With DFT (r2SCAN), we obtain for Al3MnSc3Si2 [P-62m, #189] a volume of 17.0 Å^3/atom.
Calculations on ZrFeRhAl [F-43m] with DFT (r2SCAN) yield a splitting between the top valence band and the next same-spin band of 0.00 eV.
With DFT (r2SCAN), we obtain for Al3Pd2Ti3 [Immm, #71] an elastic stiffness C44 of 99.9 GPa, an elastic stiffness C55 of 93.5 GPa and an elastic stiffness C66 of 83.9 GPa.
Calculations on Zr2TiAg2 [Cmmm] with DFT (r2SCAN) yield an electronic DOS at the Fermi energy of 0.56 per eV per atom.
Calculations on Zr6Mn2Au [Immm] with DFT (r2SCAN) yield a mean Zr Bader volume of 18.7 Å^3, a mean Mn Bader volume of 21.2 Å^3 and a mean Au Bader volume of 30.4 Å^3.
Calculations on AgZn4Ga [C2/m] with DFT (r2SCAN) yield an absorptive part of the interband relative permittivity at 3 eV of 10 and an absorptive part of the interband relative permittivity at 5 eV of 2.5.
Calculations on LaAuTe [P4/nmm] with r2SCAN+rVV10 yield an αs (opaque sample) of 57 %, a visible transmittance T_vis at a film thickness of 10 nm of 27 %, a hyperbolic window width of 0.00 eV and a mean imaginary dielectric constant ε₂ due to interband transitions at wavelengths of 800 to 2500 nm of 6.6.
With DFT (r2SCAN), we obtain for Au5Cu6Ga [Cmmm, #65] a Cu-3d N(EF) per eV per Cu atom of 0.11, an Au-5d N(EF) per eV per Au atom of 0.092, a Ga-4s N(EF) per eV per Ga atom of 0.14 and a Ga-4p N(EF) per eV per Ga atom of 0.51.